(Sr, Zr) co-substituted perovskite BaTiO3 (4 Sr on Ba sites and 4 Zr on Ti sites per 8 formula units), single quasirandom configuration, fully relaxed at zero pressure by DFT-LDA (remark: not checked against measurements) => energy measured from the phase-separated perovskites 0.5 BaTiO3 + 0.5 SrZrO3 70.3 meV per formula unit